First-principles data

CaMgS2 (R-3m) / DFT (r2SCAN) / shear modulus 45 GPa / Young's modulus 112 GPa